Computed values

crystal & symmetry & system & functional & remark & result \\
\hline
L12 TaRh₃ & Pm3̄m, cubic & (001)-oriented single crystal, current in the (001) plane at 90° to [100], completely diffuse boundary scattering at the surfaces & r2SCAN + a Boltzmann size-effect model & not checked against measurements; its bulk resistivity comes from a calculation that missed its lab check & square-wire resistivity at 295 K (5 nm wide) 27.4 μΩ cm; square-wire resistivity at 295 K (10 nm wide) 17.9 μΩ cm; square-wire resistivity at 295 K (20 nm wide) 13.0 μΩ cm \\
L12 ZrIr₃ & - & J ∥ [100] on (001), single crystal, Fuchs-Sondheimer-type diffuse surfaces with p = 0 & r2SCAN + a Boltzmann size-effect model & not checked against measurements; its bulk resistivity comes from a calculation that missed its lab check & square-wire resistivity at 295 K (5 nm wide) 26.6 μΩ cm; square-wire resistivity at 295 K (10 nm wide) 17.9 μΩ cm; square-wire resistivity at 295 K (20 nm wide) 13.4 μΩ cm \\
NiAs-type CuSn & P6₃/mmc, hexagonal & (101̄1)-oriented single crystal, current in the (101̄1) plane at 90° to [1̄21̄0], completely diffuse boundary scattering at the surfaces & r2SCAN + a Boltzmann size-effect model & not checked against measurements; its bulk resistivity comes from a calculation that missed its lab check & square-wire resistivity at 295 K (5 nm wide) 27.2 μΩ cm; square-wire resistivity at 295 K (10 nm wide) 16.6 μΩ cm; square-wire resistivity at 295 K (20 nm wide) 11.3 μΩ cm \\
Cu3Au-type PtCu₃ & - & grain-boundary-free, perfectly rough surfaces (p = 0), orientationally averaged & r2SCAN + spin-orbit coupling + a Boltzmann size-effect model & not checked against measurements; its bulk resistivity comes from a calculation that missed its lab check & square-wire resistivity at 295 K (5 nm wide) 22.6 μΩ cm; square-wire resistivity at 295 K (10 nm wide) 13.5 μΩ cm; square-wire resistivity at 295 K (20 nm wide) 8.73 μΩ cm; square-wire resistivity at 295 K (50 nm wide) 5.84 μΩ cm \\
MgPd5P & P4/mmm & (101) top surface, current along [010], single crystal with fully diffuse surfaces & r2SCAN + a Boltzmann size-effect model & not checked against measurements; its bulk resistivity comes from a calculation that missed its lab check & square-wire resistivity at 295 K (5 nm wide) 44.8 μΩ cm; square-wire resistivity at 295 K (10 nm wide) 29.0 μΩ cm; square-wire resistivity at 295 K (20 nm wide) 20.7 μΩ cm \\
CaCu₄In & F4̄3m, cubic & (111)-oriented single crystal, current in the (111) plane at 90° to [101̄], completely diffuse boundary scattering at the surfaces & r2SCAN + a Boltzmann size-effect model & not checked against measurements; its bulk resistivity comes from a calculation that missed its lab check & square-wire resistivity at 295 K (5 nm wide) 41.0 μΩ cm; square-wire resistivity at 295 K (10 nm wide) 27.3 μΩ cm; square-wire resistivity at 295 K (20 nm wide) 20.5 μΩ cm \\
CaCu5-type LaCu₅ & P6/mmm, hexagonal & (112̄0)-oriented single crystal, current in the (112̄0) plane at 90° to [0001], completely diffuse boundary scattering at the surfaces & r2SCAN + a Boltzmann size-effect model & not checked against measurements; its bulk resistivity comes from a calculation that missed its lab check; the phonons aren't converged & square-wire resistivity at 295 K (5 nm wide) 60.8 μΩ cm; square-wire resistivity at 295 K (10 nm wide) 47.0 μΩ cm; square-wire resistivity at 295 K (20 nm wide) 40.0 μΩ cm \\
tetra-auricupride (CuAu) & - & grain-boundary-free, perfectly rough surfaces (p = 0), orientationally averaged & RPBE + a Boltzmann size-effect model & not checked against measurements; its bulk resistivity comes from a calculation that missed its lab check; the lattice has imaginary phonons at 295 K in one or more functionals & square-wire resistivity at 295 K (5 nm wide) 19.4 μΩ cm; square-wire resistivity at 295 K (10 nm wide) 11.5 μΩ cm; square-wire resistivity at 295 K (20 nm wide) 7.40 μΩ cm; square-wire resistivity at 295 K (50 nm wide) 4.91 μΩ cm \\
Nb₂AlC MAX phase & - & J ∥ [1̄21̄0] on (101̄0), single crystal, Fuchs-Sondheimer-type diffuse surfaces with p = 0 & r2SCAN + a Boltzmann size-effect model & not checked against measurements; its bulk resistivity comes from a calculation that missed its lab check & square-wire resistivity at 295 K (5 nm wide) 25.5 μΩ cm; square-wire resistivity at 295 K (10 nm wide) 18.7 μΩ cm; square-wire resistivity at 295 K (20 nm wide) 15.2 μΩ cm \\
LiPdIn2 & Fm-3m & averaged over orientations, single crystal with fully diffuse surfaces & r2SCAN + spin-orbit coupling + a Boltzmann size-effect model & not checked against measurements; its bulk resistivity comes from a calculation that missed its lab check & square-wire resistivity at 295 K (5 nm wide) 34.5 μΩ cm; square-wire resistivity at 295 K (10 nm wide) 22.1 μΩ cm; square-wire resistivity at 295 K (20 nm wide) 15.7 μΩ cm; square-wire resistivity at 295 K (50 nm wide) 12.0 μΩ cm \\
PtPb & P6₃/mmc, hexagonal & (101̄0)-oriented single crystal, current in the (101̄0) plane at 90° to [1̄21̄0], completely diffuse boundary scattering at the surfaces & r2SCAN + a Boltzmann size-effect model & not checked against measurements; its bulk resistivity comes from a calculation that missed its lab check & square-wire resistivity at 295 K (5 nm wide) 76.2 μΩ cm; square-wire resistivity at 295 K (10 nm wide) 51.1 μΩ cm; square-wire resistivity at 295 K (20 nm wide) 38.4 μΩ cm \\
Li₂PdAl & F4̄3m, cubic & grain-boundary-free, perfectly rough surfaces (p = 0), orientationally averaged & r2SCAN + a Boltzmann size-effect model & not checked against measurements; its bulk resistivity comes from a calculation that missed its lab check & square-wire resistivity at 295 K (5 nm wide) 23.4 μΩ cm; square-wire resistivity at 295 K (10 nm wide) 15.3 μΩ cm; square-wire resistivity at 295 K (20 nm wide) 11.3 μΩ cm; square-wire resistivity at 295 K (50 nm wide) 8.88 μΩ cm \\
YNi₄Si & Cmmm, orthorhombic & orientation-averaged, single crystal, fully diffuse surfaces, a < b & PBEsol + a Boltzmann size-effect model & not checked against measurements; its bulk resistivity comes from a calculation that missed its lab check & square-wire resistivity at 295 K (5 nm wide) 37.5 μΩ cm; square-wire resistivity at 295 K (10 nm wide) 26.0 μΩ cm; square-wire resistivity at 295 K (20 nm wide) 20.2 μΩ cm; square-wire resistivity at 295 K (50 nm wide) 16.9 μΩ cm \\
TaPd₂ & Immm, orthorhombic & (100)-oriented single crystal, current in the (100) plane at 90° to [010], completely diffuse boundary scattering at the surfaces & r2SCAN + a Boltzmann size-effect model & not checked against measurements; its bulk resistivity comes from a calculation that missed its lab check & square-wire resistivity at 295 K (5 nm wide) 74.1 μΩ cm; square-wire resistivity at 295 K (10 nm wide) 53.1 μΩ cm; square-wire resistivity at 295 K (20 nm wide) 41.6 μΩ cm \\
WRh3 & P63/mmc & (10-11) top surface, current along [-12-10], single crystal with fully diffuse surfaces & r2SCAN + a Boltzmann size-effect model & not checked against measurements; its bulk resistivity comes from a calculation that missed its lab check & square-wire resistivity at 295 K (5 nm wide) 46.8 μΩ cm; square-wire resistivity at 295 K (10 nm wide) 35.0 μΩ cm; square-wire resistivity at 295 K (20 nm wide) 28.9 μΩ cm \\
YPd₂Si₂ & I4/mmm, tetragonal & (111)-oriented single crystal, current in the (111) plane at 90° to [11̄0], completely diffuse boundary scattering at the surfaces & r2SCAN + a Boltzmann size-effect model & not checked against measurements; its bulk resistivity comes from a calculation that missed its lab check & square-wire resistivity at 295 K (5 nm wide) 22.3 μΩ cm; square-wire resistivity at 295 K (10 nm wide) 15.8 μΩ cm; square-wire resistivity at 295 K (20 nm wide) 12.6 μΩ cm \\
NiCuSb2 & P-3m1 & (10-11) top surface, current along [-12-10], single crystal with fully diffuse surfaces & r2SCAN + a Boltzmann size-effect model & not checked against measurements; its bulk resistivity comes from a calculation that missed its lab check & square-wire resistivity at 295 K (5 nm wide) 28.0 μΩ cm; square-wire resistivity at 295 K (10 nm wide) 17.9 μΩ cm; square-wire resistivity at 295 K (20 nm wide) 12.8 μΩ cm \\
SrAg₅ & P6/mmm, hexagonal & J ∥ [0001] on (112̄0), single crystal, Fuchs-Sondheimer-type diffuse surfaces with p = 0 & r2SCAN + a Boltzmann size-effect model & not checked against measurements; its bulk resistivity comes from a calculation that missed its lab check & square-wire resistivity at 295 K (5 nm wide) 16.9 μΩ cm; square-wire resistivity at 295 K (10 nm wide) 10.6 μΩ cm; square-wire resistivity at 295 K (20 nm wide) 7.49 μΩ cm \\
Os₂Al₃ & I4/mmm, tetragonal & J ∥ [010] on (101), single crystal, Fuchs-Sondheimer-type diffuse surfaces with p = 0 & r2SCAN + a Boltzmann size-effect model & not checked against measurements; its bulk resistivity comes from a calculation that missed its lab check & square-wire resistivity at 295 K (5 nm wide) 22.2 μΩ cm; square-wire resistivity at 295 K (10 nm wide) 16.3 μΩ cm; square-wire resistivity at 295 K (20 nm wide) 13.1 μΩ cm \\
Ti₂PbC MAX phase & - & grain-boundary-free, perfectly rough surfaces (p = 0), orientationally averaged & PBEsol + a Boltzmann size-effect model & not checked against measurements; its bulk resistivity comes from a calculation that missed its lab check & square-wire resistivity at 295 K (5 nm wide) 62.0 μΩ cm; square-wire resistivity at 295 K (10 nm wide) 42.8 μΩ cm; square-wire resistivity at 295 K (20 nm wide) 33.2 μΩ cm; square-wire resistivity at 295 K (50 nm wide) 27.8 μΩ cm \\
LuPd₂Si₂ & I4/mmm, tetragonal & grain-boundary-free, perfectly rough surfaces (p = 0), orientationally averaged & RPBE + a Boltzmann size-effect model & not checked against measurements; its bulk resistivity comes from a calculation that missed its lab check & square-wire resistivity at 295 K (5 nm wide) 44.6 μΩ cm; square-wire resistivity at 295 K (10 nm wide) 31.8 μΩ cm; square-wire resistivity at 295 K (20 nm wide) 25.3 μΩ cm; square-wire resistivity at 295 K (50 nm wide) 21.6 μΩ cm \\
AgAuZn2 & Fm-3m & averaged over orientations, single crystal with fully diffuse surfaces & PBEsol + a Boltzmann size-effect model & not checked against measurements; its bulk resistivity comes from a calculation that missed its lab check & square-wire resistivity at 295 K (5 nm wide) 22.6 μΩ cm; square-wire resistivity at 295 K (10 nm wide) 14.5 μΩ cm; square-wire resistivity at 295 K (20 nm wide) 10.3 μΩ cm; square-wire resistivity at 295 K (50 nm wide) 7.82 μΩ cm \\
B2 ScCu & Pm-3m & averaged over orientations, single crystal with fully diffuse surfaces & r2SCAN + a Boltzmann size-effect model & not checked against measurements; its bulk resistivity comes from a calculation that missed its lab check & square-wire resistivity at 295 K (5 nm wide) 41.1 μΩ cm; square-wire resistivity at 295 K (10 nm wide) 31.3 μΩ cm; square-wire resistivity at 295 K (20 nm wide) 26.7 μΩ cm; square-wire resistivity at 295 K (50 nm wide) 24.1 μΩ cm \\
hexagonal Ni₃Sn & - & (112̄0)-oriented single crystal, current in the (112̄0) plane at 90° to [0001], completely diffuse boundary scattering at the surfaces & r2SCAN + a Boltzmann size-effect model & not checked against measurements; its bulk resistivity comes from a calculation that missed its lab check & square-wire resistivity at 295 K (5 nm wide) 66.3 μΩ cm; square-wire resistivity at 295 K (10 nm wide) 41.4 μΩ cm; square-wire resistivity at 295 K (20 nm wide) 28.8 μΩ cm \\